DFT results

| Formula | Space group | Theory | Result |
|---|---|---|---|
| cubic Cu$_3$Fe$_4$NdO$_{12}$ | Im-3, No. 204 | r2SCAN+U | bulk-to-shear modulus ratio 2.01; P-wave velocity V$_P$ 7.53 km s⁻¹; shear sound velocity 4.12 km s⁻¹; mean acoustic wave velocity 4.59 km s⁻¹; Debye temperature (Θ$_D$) 632 K; minimum lattice thermal conductivity κ$_{min}$ 1.9 W m-1 K-1 |
| Nb3Ru3Ge2Si | P31m | DFT-r2SCAN | single-crystal elastic constant C11 373 GPa; single-crystal elastic constant C12 154 GPa; single-crystal elastic constant C13 167 GPa; single-crystal elastic constant C33 306 GPa; single-crystal elastic constant C44 117 GPa; single-crystal elastic constant C15 12.8 GPa |
| tetragonal AuRhTa$_2$ | P4/mmm, No. 123 | DFT-r2SCAN | spectral width of the indefinite-permittivity range 0.00 eV; average interband dielectric loss factor ε″ over the 800–2500 nm band 39 |
| tetragonal GdFe2Ge2 | I4/mmm, No. 139 | DFT-r2SCAN | imaginary part of the interband dielectric function at 3 eV 11; imaginary part of the interband dielectric function at 5 eV 8.4 |
| rhombohedral Ba$_2$O$_{32}$Ta$_{15}$ | R-3, No. 148 | DFT-r2SCAN | mean Bader charge on barium atoms 1.70 e; mean Bader charge on tantalum atoms 2.51 e; mean Bader charge on oxygen atoms -1.28 e |
| rhombohedral Cl$_6$CsCu$_2$Sb | R-3, No. 148 | r2SCAN+SOC | magnitude of the valence-band spin splitting 0.00 meV; α (VB spin splitting) 0.00 eV Å; magnitude of the conduction-band spin splitting 0.00 meV; conduction-band spin-splitting coefficient α 0.00 eV Å |
| orthorhombic BeRbScTe$_3$ | Cmcm, No. 63 | r2SCAN+rVV10 | mean Bader atomic volume of rubidium 28.7 Å3; mean Bader atomic volume of beryllium 3.3 Å3; mean Bader atomic volume of scandium 11.6 Å3; mean Bader atomic volume of tellurium 46.7 Å3 |
| rhombohedral ClH$_3$Na$_4$ | R-3m, No. 166 | DFT-r2SCAN | mean Bader atomic volume of sodium 9.9 Å3; mean Bader atomic volume of hydrogen 19.8 Å3; mean Bader atomic volume of chlorine 30.9 Å3 |